DFT results

crystal & symmetry & system & functional & remark & result \\
\hline
cadmium zinc selenide Cd$_4$Zn$_3$Se$_7$ & R3m, No. 160 & using the Cd$_4$Zn$_3$S$_7$ cell parameters & HSE06 & - & calculated smallest direct gap 1.923 eV \\
strontium magnesium hydride SrMg$_2$H$_6$ & P4/mmm, No. 123 & at 4 GPa & MACE-MPA-0 (machine-learned potential) & - & atomic volume 11.9 A^3/atom \\
CdHgS2 & P3m1 & - & PBEsol & - & ΔE$_f$ -0.42 eV per atom \\
mercury thallium lead bromide HgTl$_2$PbBr$_4$ & C2/m, No. 12 & -0.75% equibiaxial strain in (010) & SCAN0 & - & calculated smallest direct gap 3.780 eV \\
Mg-W-Rh compound MgWRh$_2$ & P4/mmm, No. 123 & +4.5% equibiaxial strain in (100) & PBEsol & - & min. optical phonon freq. at Γ (imag. as negative) 116.5 cm-1 \\
Ta$_2$V$_2$GeSi & P4mm, No. 99 & - & PET-MAD-S 1.6 (machine-learned potential) & - & K$_0$ 186 GPa \\
sodium magnesium mercury fluoride Na$_2$MgHgF$_6$ & R3, No. 146 & uniaxially strained by +1% along [1$\bar{1}$00], zero transverse strain & HSEsol & - & calculated bandgap 4.90 eV \\
indium aluminum gallium selenide In$_2$AlGaSe$_4$ & P1, No. 1 & - & PBEsol+D3(BJ) & doubtful & CBM effective mass 0.27 m_0 \\